{"formula": "La₂RuPdC", "sg": "P4/mmm, #123", "xc": "r2SCAN", "occupation n_4d per Pd atom": 9.3, "barycentre of the filled part of the Pd 4d band referenced to the Fermi energy [eV]": -2.60, "occupation n_2p per C atom": 3.1, "barycentre of the filled part of the C 2p band referenced to the Fermi energy [eV]": -3.02}
{"formula": "Ca₂SnMoO₆", "sg": "P2₁/c, #14", "xc": "r2SCAN", "occupation n_5s per Sn atom": 0.6, "band center ε_5s − E_VBM of occupied Sn states [eV]": -8.90, "occupation n_5p per Sn atom": 0.9, "band center ε_5p − E_VBM of occupied Sn states [eV]": -6.40, "occupation n_4d per Mo atom": 3.8, "band center ε_4d − E_VBM of occupied Mo states [eV]": -3.99}
{"formula": "NaCo₅S₈", "sg": "C2/m, #12", "xc": "r2SCAN", "occupation n_3d per Co atom": 7.7, "band center ε_3d − E_VBM of occupied Co states [eV]": -1.97, "occupation n_3p per S atom": 4.6, "band center ε_3p − E_VBM of occupied S states [eV]": -3.93}
{"formula": "C21H24O8S2", "sg": "P1", "xc": "r2SCAN+rVV10", "occupation n_2p per C atom": 2.8, "band center ε_2p − E_VBM of occupied C states [eV]": -4.34, "occupation n_1s per H atom": 0.7, "band center ε_1s − E_VBM of occupied H states [eV]": -4.96, "occupation n_2p per O atom": 4.6, "band center ε_2p − E_VBM of occupied O states [eV]": -3.36}
{"formula": "Gd₂Cu₂O₂TeSe", "sg": "P4mm, #99", "xc": "r2SCAN", "occupation n_5d per Gd atom": 1.4, "band center ε_5d − E_VBM of occupied Gd states [eV]": -4.61, "occupation n_4f per Gd atom": 7.1, "band center ε_4f − E_VBM of occupied Gd states [eV]": -5.06, "occupation n_3d per Cu atom": 9.8, "band center ε_3d − E_VBM of occupied Cu states [eV]": -2.41}
{"formula": "Sc₂TaC₃", "sg": "C2/m, #12", "xc": "r2SCAN", "occupation n_3d per Sc atom": 1.8, "occupation n_5d per Ta atom": 3.5, "occupation n_2p per C atom": 3.3, "barycentre of the filled part of the C 2p band referenced to the Fermi energy [eV]": -2.13}
{"formula": "Y₃Pd₅Ag", "sg": "P6₃/mcm, #193", "xc": "r2SCAN", "occupation n_4d per Y atom": 1.9, "barycentre of the filled part of the Y 4d band referenced to the Fermi energy [eV]": -2.79, "occupation n_4d per Pd atom": 9.3, "barycentre of the filled part of the Pd 4d band referenced to the Fermi energy [eV]": -3.17, "occupation n_4d per Ag atom": 9.8, "barycentre of the filled part of the Ag 4d band referenced to the Fermi energy [eV]": -4.91}
{"formula": "Ba₂Ir₂Zn₃Ga", "sg": "Cm, #8", "xc": "r2SCAN", "occupation n_5p per Ba atom": 6.0, "barycentre of the filled part of the Ba 5p band referenced to the Fermi energy [eV]": -13.76, "occupation n_5d per Ir atom": 8.6, "barycentre of the filled part of the Ir 5d band referenced to the Fermi energy [eV]": -2.25, "occupation n_3d per Zn atom": 10, "barycentre of the filled part of the Zn 3d band referenced to the Fermi energy [eV]": -7.25}
{"formula": "Li₄AsF", "sg": "Cmc2₁, #36", "xc": "r2SCAN", "occupation n_4s per As atom": 1.7, "band center ε_4s − E_VBM of occupied As states [eV]": -9.58, "occupation n_4p per As atom": 4.9, "band center ε_4p − E_VBM of occupied As states [eV]": -1.38, "occupation n_2p per F atom": 5.8, "band center ε_2p − E_VBM of occupied F states [eV]": -7.03}
{"formula": "La₅PSe₄", "sg": "I4/mmm, #139", "xc": "r2SCAN+rVV10", "occupation n_5d per La atom": 2.1, "occupation n_4f per La atom": 0.2, "barycentre of the filled part of the La 4f band referenced to the Fermi energy [eV]": -2.31, "occupation n_3p per P atom": 3.8, "barycentre of the filled part of the P 3p band referenced to the Fermi energy [eV]": -2.66, "occupation n_4p per Se atom": 4.4}
{"formula": "HfRhCuZn", "sg": "I-4m2, #119", "xc": "r2SCAN", "occupation n_3d per Zn atom": 9.9, "barycentre of the filled part of the Zn 3d band referenced to the Fermi energy [eV]": -7.68}
{"formula": "C14H18N2OS", "sg": "P-1", "xc": "r2SCAN+rVV10", "occupation n_2p per N atom": 3.5, "band center ε_2p − E_VBM of occupied N states [eV]": -6.03, "occupation n_3p per S atom": 4.4, "band center ε_3p − E_VBM of occupied S states [eV]": -1.30}